First-principles data

r²SCAN+rVV10 run on Co3RhTe8 (C2/m) finished: elastic stiffness constant C44 = 38.1 GPa, elastic stiffness constant C55 = 17.8 GPa, elastic stiffness constant C66 = 18.7 GPa, elastic stiffness constant C15 = 0.4 GPa, elastic stiffness constant C25 = 9.5 GPa, elastic stiffness constant C35 = -8.5 GPa